First-principles data

[r2SCAN] amorphous InGaZnO_x (In/Ga/Zn molar ratio 1/3/6), O atom (neighbours Ga at 1.82 Å (which has 4 O), Ga at 1.83 Å (3 O), Zn at 2.08 Å (4 O); 2.69 Å from the defect) at an O vacancy holding one H (charge +1; as H on metal; the missing O was bonded to 2 Ga and 1 Zn; nearest metals Ga at 1.8 Å, Ga at 1.8 Å, Zn at 2.6 Å, Zn at 3.2 Å and Ga at 3.4 Å) (remark: such values missed their lab check; a learned potential made the glass): oxygen-17 quadrupolar coupling C_Q = 5.90 MHz, η (EFG) = 0.57
[HSE06 ΔSCF on r2SCAN+rVV10 geometries] α-cristobalite SiO2(101) slab with single (Q3) silanols at a coverage of 4.9 nm⁻², C atom (in a molecule with no bond to the surface; bonded to 3 H and N; one of 6 alike) of intact adsorbed B(NMe2)3, coverage 0.61 per nm² (remark: its lab check passed, but had no case like this): C 1s binding energy (referenced to the vacuum level of the adsorbate-free surface, calibrated to one measured line) = 291.28 eV
[PBEsol ΔSCF on r2SCAN+rVV10 geometries] fluorinated m-HfO2(-111) at a coverage of 18.3 F atoms nm⁻², surface O atom (bonded to 3 Hf; 3.2 Å below the adsorbate-free surface's top heavy atom; one of 3 alike) beside intact adsorbed HfCp(NMe2)3, coverage 0.76 per nm² (remark: its lab check passed, but had no case like this; the surface is metastable, as it has a lower form; a bond of the surface opens): O 1s binding energy (referenced to the vacuum level of the adsorbate-free surface, calibrated to one measured line) = 537.54 eV, O 1s relative binding energy (substrate line set to zero) = -0.29 eV
[PBEsol on r2SCAN geometries] Ni2Si (dinickel silicide) (Pnma), vacancy-mediated tungsten diffusion, on Ni's site, paired with a vacancy of Ni, axes b < a < c (remark: not checked against measurements): solute–vacancy binding energy (positive = attractive) = 0.19 eV
[HSE06] α-aluminum(III) oxide, technetium-on-aluminum substitution (TcAl), charge 0, spin 1, about C1 symmetry, nucleus: Al with 6 O at 1.85 to 1.99 Å, 3.53 Å from the atom with the most spin (remark: the isotropic part lacks core polarization): ²⁷Al principal hyperfine constant A_ii (smallest in magnitude) = 5.63 MHz, intermediate-magnitude principal value of the ²⁷Al hyperfine tensor = 5.74 MHz, largest-magnitude principal value of the ²⁷Al hyperfine tensor = 8.16 MHz
[HSE06 on r2SCAN geometries] a-InGaO (In:Ga = 1:1), In atom (bonded to 6 O; 2.85 Å from the defect) at an O vacancy with one H 3.0 Å away (charge +1; as H on metal; the missing O was bonded to 2 In and 2 Ga; the metals nearest to the vacant site are In at 2.2 Å, Ga at 2.4 Å, Ga at 2.4 Å, In at 2.8 Å and Ga at 3.4 Å) (remark: such values missed their lab check, which had only other elements; a learned potential made the glass): ¹¹⁵In quadrupolar coupling constant C_Q = -315 MHz
[rev-vdW-DF2] reaction Ru(cymene)(chd)* + O* → Ru(cyclo[C(CH(CH3)2)CHCHC(CH2)CHCH])(chd)* + OH* on Ru(0001) precovered with 5.0 O per nm², 1.59 nm² cell, chd: 1,3-cyclohexadiene, cymene: p-cymene: transition-state C–H bond length for the bond being broken = 1.38 angstrom, r(H···O) of the newly forming bond in the transition structure = 1.41 angstrom, imaginary frequency of the transition state (magnitude, rigid slab) = 1412 cm-1, net atomic Bader charges summed over the adsorbate in the transition state = -0.59 e, zero-point energy correction to the forward activation energy = -0.22 eV
[r2SCAN+rVV10] planar-constrained hexagonal h-AlN with 16.7% of the cations replaced by In and 16.7% by La, stress-free, one quasi-random Al32In8La8N48 cell (remark: the same calculation in HSE06 missed its lab check): calculated E_g (counting any defect levels) = 1.71 eV
[r2SCAN] a-GaZnO (Ga:Zn = 1:1), O atom (bonded to 4 Zn at 1.87 to 2.28 Å), defect-free, quenched sample 4 (remark: such values missed their lab check; a learned potential made the glass): oxygen-17 quadrupolar coupling C_Q = -3.21 MHz, η (EFG) = 0.61
[HSE06 on r2SCAN geometries] amorphous In-Ga-Zn oxide (In:Ga:Zn = 2:1:3), O atom (bonded to 3 In and 1 Ga; 3.42 Å from the defect) at an O vacancy (charge +2; the missing O was bonded to 1 Ga and 3 Zn; nearest metals Zn at 2.3 Å, Zn at 2.4 Å, Zn at 2.6 Å, Ga at 3.0 Å and Zn at 3.4 Å) (remark: such values missed their lab check; a learned potential made the glass): oxygen-17 quadrupolar coupling C_Q = -2.87 MHz
[r2SCAN+rVV10] porous carbon-doped oxide (SiCOH) with a methyl-to-silicon ratio of 2:3 (Si27C18O45H54 supercell), reaction Si-CH3 + HBr → Si-Br + CH4 of one molecule with one Si-CH3 bond, mean over 3 typical bonds (remark: this method missed its lab check on reaction energies; the glass is a bond-switching model): reaction energy ΔE (from the isolated molecule and bare glass, byproduct released as gas, negative if favorable) = -0.99 eV
[PBEsol at r2SCAN's lattice] C (carbon) (Fd-3m), oxygen on a lattice site (OC), charge -2, Cs but nearly C2v symmetry: interatomic distance d_O–C from the defect O, averaged over 2 adjacent C atoms = 1.377 angstrom
[r2SCAN] Ni_i in amorphous MgAl2O4, charge 0, mean over cells' lowest sites (remark: not checked against measurements; a learned potential made the glass): E_sol (ref. bulk Ni) = 2.45 eV, formation energy with μ_Ni set to the energy of an isolated Ni atom = -2.14 eV
[PBEsol on rescaled r2SCAN geometries] OsAl (Pm-3m), free-standing 1.47 nm diameter [100] nanowire, 38 atoms per repeat, as Al19Os19 (remark: functionals differ widely on its moments): g(E_F), electronic density of states per atom at the Fermi level = 0.923 states/(eV atom)
[HSE06 ΔSCF on r2SCAN+rVV10 geometries] hydroxylated (-111) surface of monoclinic ZrO2 with 4.5 bridging OH groups per nm², C atom (bonded to H, 2 C and Co; one of 5 alike) of intact adsorbed CoCp(CO)2, coverage 0.75 per nm² (remark: its lab check passed, but had no case like this): C 1s binding energy (referenced to the vacuum level of the adsorbate-free surface, calibrated to one measured line) = 290.38 eV
[optB88-vdW//rev-vdW-DF2] Si3H8* on Si-terminated PtSi(011) (b < a < c) at a preadsorbed F coverage of 5.1 nm⁻², 1.58 nm² cell (remark: the same calculation in rev-vdW-DF2 missed its lab check on clean surfaces; it may split as it lands): adsorption energy (negative values indicate binding) = -0.66 eV, E_ads − E_ads(clean surface), positive if weaker = -0.06 eV
[ωB97X-D3(BJ)] the transition state of the gas-phase protolysis MoF5I + HI → MoF4I2 + HF, singlet path: breaking Mo–F bond length = 2.04 angstrom, Mayer bond index of the breaking Mo···F bond = 0.55, breaking H–I bond length = 1.75 angstrom, Mayer bond index of the breaking H···I bond = 0.67, length of the forming Mo–I bond = 3.09 angstrom, Mayer bond order (MBO) of the Mo–I bond being formed = 0.64
[r2SCAN+rVV10] Si0.5Ge0.5(100)(2×1) with one F per dimer atom, etch step F2(g) → F (on a further Ge and a further Si) + F (on the site's own Si), with the surface's Ge-Si parted (the first reaction of F2 near the Si-Ge dimer bond of (*Ge)2(*GeF)SiF), near the site: one Ge atom starts bonded to F at 1.74, Si at 2.40, Si at 2.41, Si at 2.46 Å, 1.22 nm² cell (remark: one random arrangement of the alloy; the saddle may be that of another motion): ZPE(TS) − ZPE(adsorbed state) = -0.01 eV, zero-point energy correction to the transition-state energy, relative to the separated reactants = 0.01 eV
[LDA on r2SCAN+rVV10 geometries] freestanding (011)-oriented Hf0.5Zr0.5O2 thin film 8 cation layers thick, cut from the ferroelectric orthorhombic Pca2_1 phase, polar axis c, Hf and Zr in alternate planes, with 1 H2O taken up on each face and 1 × (H⁺ taken off on the positive face and H⁺ added on the negative face) per 37 Å² cell (remark: not checked against measurements; the bare film is only metastable): ΔE per cell for H2O uptake by the bare film (ΔE < 0 is favorable) = -4.917 eV
[HSE06] wurtzite aluminium nitride, titanium–hydrogen defect pair (Ti_Al–H_i), net spin 1 μB at charge +1 and 0 μB at charge 0, in a metastable form at charge 0 (remark: one charge is never the lowest (negative U); a lower electronic state was found; such barriers missed their lab check, and real ones can be far lower): classical barrier to electron trapping by the defect in charge state +1, from configuration-coordinate curves = 0.00 eV, Marcus barrier height for electron trapping at the defect with charge +1 = 0.00 eV
[PBEsol on HSE06 geometries] zinc-blende gallium monophosphide, silicon–vacancy defect pair (SiGa–VP), charge -1, spin 1/2, about C1 symmetry, nucleus: P with 4 Ga at 2.35 to 2.40 Å, 2.4 Å from the atom with the most spin, mean of 2 alike (remark: a lower, rearranged state exists; the isotropic part lacks core polarization; in a test radical the isotropic part was over 25% off the all-electron value): isotropic ³¹P hyperfine coupling constant = 94.3 MHz, anisotropic part of the ³¹P hyperfine tensor, (A∥ − a_iso)/2 = 11.4 MHz
[CCSD(T) with measured sublimation enthalpies and rev-vdW-DF2's formation energy of the solid] reaction WF6(g) + 5 SiH3N(CH3)2(g) → WSi2(s) + 5 HN(CH3)2(g) + 3 SiF2(g) + 5 H2(g): ΔH(298 K) of reaction = -1.27 eV
[PBEsol at r2SCAN's lattice] Cu2O (Pn-3m), N on O's site next to a vacancy of O, charge -1, Cs but nearly C3v symmetry, local vibrational mode: the highest of 3 (remark: its lab check passed, but had no case like this; the structure may be metastable in r2SCAN): harmonic wavenumber ν̃ = 700 cm-1
[r2SCAN+rVV10] (0001) face of beta-Si3N4 carrying 6.0 NH2 sites and 6.0 NH sites per nm², band of the antisymmetric Si-N stretch of NH bonded to two Si (mixed with the rock of NH2 bonded to Si; one mode per cell) at the reacting site after the step N-H* + Hf(NEtMe)4 → N-Hf(NEtMe)3* + HNEtMe, 1.5 nm² cell (remark: the product may have lower forms): weight of the assigned motion in the band = 45 %